First-principles data

Compound & Symmetry & Case & Theory & Remark & Result & measured \\
\hline
alpha-TeO2 & P41212 & neutral O vacancy, 24-atom cell & DFT (PBEsol) & - & calculated largest gap near EF 1.517 eV; calculated energy separation between the highest filled and lowest empty states 1.517 eV & undoped TeO2 (α, P41212): optical gap = 3.75 eV \\
Hf₃TiS₄Se₄ & No. 156 & neutral v_{Se} center (site 3 of 4), 48 atoms/cell & PBEsol0 & - & calculated largest gap near EF 0.265 eV; calculated energy separation between the highest filled and lowest empty states 0.000 eV; total spin moment ms of the cell 2 Bohr magnetons; maximum site-projected spin moment 0.538 Bohr magnetons & - \\
delafossite LaCuO₂ & No. 166 & - & hybrid DFT (HSE06) & - & calculated largest gap near EF 3.931 eV; calculated energy separation between the highest filled and lowest empty states 3.931 eV & - \\
YSc2In2N5 & R3m & neutral Y-on-Sc antisite (site 2 of 2), 30-atom cell & hybrid DFT (HSE06) & - & calculated largest gap near EF 1.784 eV; calculated energy separation between the highest filled and lowest empty states 1.784 eV & - \\
CdAl2O4 & I41/amd & Tl substituting for Cd, 1 in 4 & hybrid DFT (HSE06) & - & calculated largest gap near EF 2.534 eV; calculated energy separation between the highest filled and lowest empty states 0.000 eV & - \\
SiO₂ & No. 5 & N_{O} center (site 3 of 8), 12.5% N-doped & HSE06@PBE & - & calculated largest gap near EF 3.662 eV; calculated energy separation between the highest filled and lowest empty states 2.725 eV; total spin moment ms of the cell 1 Bohr magnetons; maximum site-projected spin moment 0.289 Bohr magnetons & undoped SiO2 (phase not stated): band gap = 9.0 eV (300 K) \\
InGaS₂ & - & Ge_{Ga} center in a sheet, 25% Ge-doped & DFT-LDA & - & calculated largest gap near EF 0.980 eV; calculated energy separation between the highest filled and lowest empty states 0.000 eV & - \\
Na2MgC2O6 & R-3 & - & r²SCAN+D3(BJ) & - & calculated largest gap near EF 5.214 eV; calculated energy separation between the highest filled and lowest empty states 5.214 eV & - \\
AlNbO₄ & No. 60 & - & hybrid DFT (HSE06) & - & calculated largest gap near EF 4.247 eV; calculated energy separation between the highest filled and lowest empty states 4.247 eV & - \\
WMoS₂Se₂ & - & two-dimensional (2D) nanosheet, +2.25% in-plane biaxial strain & hybrid DFT (HSE06) & - & calculated largest gap near EF 1.887 eV; calculated energy separation between the highest filled and lowest empty states 1.887 eV & - \\
laitakarite (Bi₄Se₃) & No. 166 & neutral v_{Bi} center (next to 6 Se), 28 atoms/cell & PBE+D3 & - & calculated largest gap near EF 0.286 eV; calculated energy separation between the highest filled and lowest empty states 0.000 eV & - \\
In₃Al₅N₈ & No. 6 & neutral v_{N} center (site 6 of 8), 32 atoms/cell & hybrid DFT (HSE06) & doubtful: the moment doesn't fit the electron count, so bands are partly filled on this k-mesh & calculated largest gap near EF 2.216 eV; calculated energy separation between the highest filled and lowest empty states 0.000 eV; total spin moment ms of the cell 0.750 Bohr magnetons; maximum site-projected spin moment 0.023 Bohr magnetons & - \\